First-principles data

PBE0-D3(BJ) run on gas-phase reaction In(Me-amd) → In + Me-amd, Me-amd: N,N'-dimethylacetamidinato finished: shortest In-N distance to the leaving ligand in the reactant = 2.311 Å, longest In-N bond length to the leaving ligand in the reactant = 2.317 Å, overall Wiberg-Mayer bond order between the leaving ligand and the rest of the complex = 0.95, q_Bader(LG), reactant (LG = leaving group) = -0.65 e, unrelaxed electronic dissociation energy = 349 kJ mol⁻¹
LAK on r²SCAN geometries run on amorphous InGaZnO₄ (a-InGaZnO₄), O atom (bonded to 1 In and 2 Ga; 3.44 Å from the defect) at an O vacancy holding one H (charge +1; as H on metal; the missing O was bonded to 3 In and 1 Zn; nearest metals Zn at 1.8 Å, In at 2.2 Å, In at 2.3 Å, In at 2.5 Å and Zn at 3.0 Å) (remark: such values missed their lab check; a learned potential made the glass) finished: oxygen-17 quadrupolar coupling C_Q = 4.24 MHz
r²SCAN+rVV10 run on freestanding (111)-oriented HfO₂ thin film 5 cation layers thick, cut from the ferroelectric orthorhombic Pca2_1 phase, P ∥ c, 3 HCl(ads) per face, 45 Å² cell (remark: not checked against measurements; sensitive to the arrangement of H) finished: difference in vacuum energy level, positively poled face minus negatively poled face = -1.69 eV, ionization energy shift with respect to the bare film (referenced to the bulk band edge, average of both faces) = 0.96 eV
transition-state theory on rev-vdW-DF2//r²SCAN+rVV10 run on AlN(0001), with NH2 on three in four of the top Al atoms and NH3 on the rest, reaction N-H* + HfCp2Me2 → N-Hf(C5H5)2Me* + CH4 (HfCp2Me2 = bis(cyclopentadienyl)dimethylhafnium), 1.00 nm² cell, gas at 10 Pa (remark: this method missed its lab check on sticking probabilities; a higher saddle may lie on the way; an approximate top, which may be no true saddle; the polar slab has an unscreened field; the saddle may be that of another motion; with estimated vibrations) finished: Arrhenius Ea of the reaction from the adsorbed state at 250 °C = 2.17 eV, log10 of the surface reaction rate constant relative to the adsorbed state, k in s⁻¹, T = 250 °C = -8.9, log10(k_−1/s⁻¹) for the reverse step at 250 °C = -4.6, log10 of the reactive sticking coefficient at 250 °C = -21.6
rev-vdW-DF2//r²SCAN+rVV10 run on α-cristobalite SiO₂(101) slab with 4.9 single Si–OH groups per square nanometer of surface, reaction O-SiH3* + H → O-SiH2* + H2 (hydrogen abstraction by a radical; following O-H* + SiH3(NiPr2) → O-SiH3* + HNiPr2; the grafted Si is bonded to one O of the surface), computational cell spanning 1.63 nm^2 (remark: not checked against measurements; no other adsorption site was searched) finished: ΔE_ads of the pre-reaction complex (negative when bound) = -0.09 eV
rev-vdW-DF2 run on adsorbed SiH₂F₂ on the Mo–Si-terminated t-MoSi₂(110) surface (t = tetragonal) finished: shortest Si-Si bond length at the adsorbate/surface interface = 2.47 Å, smallest bond length between Si of the adsorbate and Mo of the surface = 2.81 Å, smallest bond length between H of the adsorbate and Mo of the surface = 1.82 Å, d_F–Si of the adsorbed species = 1.62 Å, d_Si–H of the adsorbed species = 1.83 Å
PBE0-D3(BJ)//ωB97X-D3(BJ) run on gas-phase dissociation InH(OiPr) → In(OiPr) + H (remark: not checked against measurements) finished: BDE at 0 K = 0.88 eV
rev-vdW-DF2 run on Al(Me-amd)(CH3)2 adsorbed on Al-terminated RuAl(100), Me-amd: N,N'-dimethylacetamidinate finished: ZPE change on adsorption = 0.02 eV, q_Bader(ads) = -1.91 e, adsorbate-induced work function change, one adsorbate per 1.07 nm² = -0.16 eV, highest adsorbate normal-mode frequency (harmonic approximation) = 3043 cm⁻¹
rev-vdW-DF2 run on Zn(C₂H₅)₂ on C₂H₅-precovered Mo(110) (3.6 C₂H₅/nm²), periodic surface cell of 1.12 square nanometres (remark: the layer rearranges into a higher form than its reference, and a lower one may exist; an adsorbed state may be short-lived) finished: smallest bond length between Zn of the adsorbate and Mo of the surface = 2.69 Å, smallest bond length between C of the adsorbate and Mo of the surface = 2.29 Å, smallest bond length between H of the adsorbate and Mo of the surface = 2.01 Å, longest Zn–C bond in the adsorbed species = 2.25 Å, d_max(C-C) within the adsorbate = 1.53 Å, d_C–H of the adsorbed species = 1.16 Å
transition-state theory on r²SCAN+rVV10 run on (0001) surface of β-Si₃N₄ terminated by NH₂ (6.0 nm⁻²) and NH (6.0 nm⁻²), etch step (*N)2(*NH)GeF + HCl(g) → (*N)2GeClF···*NH2 (HCl adding across the Ge-N back bond (to *NH); Ge in place of the reacting Si atom), lateral cell size: 1.50 nm² (remark: this method missed its lab check on barriers; a higher saddle may lie on the way; a proton is already shared or passed in the adsorbed state) finished: log10 k (k in s⁻¹, reaction from the adsorbed state, 25 °C) = -5.6, log10 k (k in s⁻¹, reaction from the adsorbed state, 250 °C) = 2.4, log10 k (k in s⁻¹, reaction from the adsorbed state, 600 °C) = 6.8
RPBE ΔSCF on r²SCAN+rVV10 geometries run on 0.25 ML O(hcp)/Ru(0001)-(2×2), I atom (bonded to 3 Ru of the surface) of reacted HI (split into I (on Ru) and H (on Ru)), adsorbate coverage of 0.99 per nm² (remark: not checked against measurements; other products may be lower) finished: I 3d5/2 core-electron binding energy shift (ΔCEBE) relative to I bound to H in an isolated HI molecule once the adsorbate-free substrate's work function is added = -2.76 eV
r²SCAN run on amorphous In₂O₃ (a-In₂O₃), O atom (neighbours In at 2.15 Å (which has 6 O), In at 2.18 Å (5 O), In at 2.24 Å (4 O), In at 2.42 Å (5 O); 2.91 Å from the defect) at an O vacancy holding one H (charge +1; as H on metal; the missing O was bonded to 3 In; nearest metals In at 1.9 Å, In at 2.0 Å, In at 2.9 Å, In at 3.6 Å and In at 3.7 Å) (remark: not checked against measurements; a learned potential made the glass; without the cell's charged background, about 0.2 eV higher per unit of positive charge; with the core hole its sign may differ) finished: O 1s binding energy shift in the initial-state approximation, relative to the O mean in the pristine film = 0.57 eV, initial-state O 1s core-level binding energy shift relative to the same atom in the defect-free structure = 0.23 eV
PBEsol + defect scattering theory run on tetragonal titanium trialuminide (space group I4/mmm), substitutional H (H_Al) in the off-centre configuration, Al 2b site, D0_22 structure (remark: not checked against measurements) finished: Tr(Δρ0)/(3c) (c → 0) = 11.2 μΩ cm per at.%
rev-vdW-DF2//r²SCAN+rVV10 run on rearranged OH-terminated amorphous Al₂O₃ with 3.6 OH/nm² replaced by F, in-plane supercell area: 1.11 nm2 (remark: a rebuilt layer, which a real surface needn't reach; one patch of a glass that a learned potential made) finished: modification-induced vacuum level shift, measured against the potential deep inside the slab = 1.18 eV
ωB97M-V//r²SCAN+rVV10 run on clean w-ZnO(101̄0), reaction ZnCl2(CH3CN)* + CH3CN(g) → ZnCl2(CH3CN)2* at a top Zn atom (originally bonded to 3 O), in-plane supercell area: 1.34 nm2 (remark: not checked against measurements; a state may be metastable) finished: reaction energy of the ligand's uptake = -0.48 eV
rev-vdW-DF2 run on hfac* + NH₃* → Hhfac* + NH₂* on Ir(211), Hhfac: hexafluoroacetylacetone (enol), hfac: hexafluoroacetylacetonate finished: N–H distance in the transition state, breaking bond = 1.89 Å, dTS(O-H), forming bond = 1.03 Å, magnitude of the TS imaginary frequency with the slab atoms held fixed = 149 cm⁻¹, net Bader charge on the adsorbate in the activated complex = -0.70 e, E_ZPE(TS) − E_ZPE(IS) = -0.11 eV
LAK + Boltzmann transport run on (110) face of CsCl-type NiAl with an isolated Si adatom in each surface cell, A = 93 Å² per surface cell (remark: the same calculation in r2SCAN missed its lab check on pure metals) finished: diffusivity of surface scattering, 1 - p (0 if perfectly specular) = 0.574, ⟨Δρ·d⟩ per surface, average over current directions, thick film = 7.99 μΩ cm nm, excess resistivity × film thickness per surface, thick-film limit, for current flow along [001] = 5.52 μΩ cm nm, excess resistivity × film thickness per surface, thick-film limit, for current flow along [11̄0] = 10.47 μΩ cm nm, cross section for diffuse scattering per defect = 32.3 Å², Δ(ρt)/nd with nd in nm⁻² (clean surface as reference) = 4.49 μΩ cm nm
optB88-vdW//r²SCAN+rVV10 run on dimerized Si(100)-(2×1) surface saturated with one H atom per dimer atom, reaction RuCpEt(CO)2 → Ru(C5H5)Et(CO)* + CO (RuCpEt(CO)2 = dicarbonyl(cyclopentadienyl)(ethyl)ruthenium), 1.18 nm² periodic slab model (remark: r2SCAN+rVV10 missed its lab check on barriers; a lower path may exist) finished: activation energy from the adsorbed state = 2.15 eV, TS energy relative to separated reactants = 1.47 eV
r²SCAN+rVV10 run on Ba-doped monoclinic Hf₀.₅Zr₀.₅O₂ (P21/c) with Ba on 3.12% of cation sites and charge-compensating vacancies on 1.56% of O sites, in-plane cell vectors of the polar phase's (001) plane scaled by -3% biaxial strain, own orientation of lowest energy, one special quasi-random Zr₁₆Hf₁₅BaO₆₃ cell (remark: not checked against measurements) finished: mean strain-clamped static permittivity, electronic plus ionic = 17.7, clamped out-of-plane static dielectric constant with the long axis normal to the film and the 2-fold axis in-plane = 15.9, orientationally averaged ε∞ = 4.78, lowest principal static dielectric constant at constant strain = 15.3, intermediate principal clamped static permittivity ε^S = 18.6, largest principal static εr at constant strain = 19.3
rev-vdW-DF2 run on the reaction cyclo[CH(Si)CHCHCHCH]* → (Cp)* + Si* on Si-terminated IrSi(011) (axes b < a < c) finished: Si–C distance in the transition state, breaking bond = 2.67 Å, magnitude of the TS imaginary frequency with the slab atoms held fixed = 201 cm⁻¹, net Bader charge on the adsorbate in the activated complex = -0.08 e, E_ZPE(TS) − E_ZPE(IS) = -0.06 eV
HSE06 run on interstitial oxygen in amorphous indium gallium zinc oxide (In:Ga:Zn = 5:1:6), at a site where it rests at charge 0 as a peroxide ion, with O bonded to Zn at 1.97 Å, Zn at 1.99 Å, and O bonded to In at 2.15 Å, In at 2.24 Å (remark: a learned potential made the glass; not checked against measurements, and a related check on crystals missed; one site in one model) finished: transition level ε(2−/0) measured from the VBM = 1.80 eV
r²SCAN on HSE06 geometries run on monoclinic zirconium oxide (space group P2₁/c), interstitial C atom, charge +3, spin 1/2, about C1 symmetry, nucleus: Zr with 7 O at 2.03 to 2.25 Å and 1 C at 2.65 Å, 2.65 Å from the atom with the most spin (remark: this charge is never the stable one; the isotropic part is numerically unsure by about 3 MHz; the isotropic part lacks core polarization; in a test radical the isotropic part was over 25% off the all-electron value) finished: a_iso(⁹¹Zr) = -8.46 MHz
r²SCAN run on interstitial oxygen near the interface between amorphous Al₂O₃ and the underlying amorphous InGaZnO₄, 2.3 Å deep in the amorphous InGaZnO₄ measured from interface #1, number of bonds: 2 to O for charge +2 e, 2 to Ga and 1 to Zn for charge -2 e (remark: one site in one model; includes a wider rearrangement of the stack; the defect moves or rebonds away from this site; not converged with the cell's size; the same calculation in HSE06 missed its lab check) finished: Hubbard U of the defect level, U_eff, with q = -1 as the middle charge state = 0.00 eV
PBE0-D3(BJ) on r²SCAN+rVV10 geometries run on non-crystalline Si₂N₂O, one H2O molecule, at the minimum-energy site of one simulation cell, centre 2.37 Å from the closest atom of the guest-free glass, closest contact H···O = 1.72 Å (remark: not checked against measurements; a learned potential made the glass; for the intact gas, which may also react with the glass) finished: gas insertion energy E_ins (w.r.t. the free gas, negative for binding) = -0.68 eV